At the r2SCAN on HSE06 geometries level, B on Ga's site next to interstitial H in zinc-blende GaAs in F-43m (charge 0, spin 1/2, about C3v symmetry, nucleus: As with 1 H at 2.02 Å and 3 Ga at 2.42 to 2.43 Å, with the most spin) (remark: the isotropic part lacks core polarization; in a test radical the isotropic part was over 25% off the all-electron value) shows an isotropic ⁷⁵As hyperfine coupling a of 239 MHz and an axial ⁷⁵As hyperfine coupling b (A∥ = a + 2b) of 202 MHz.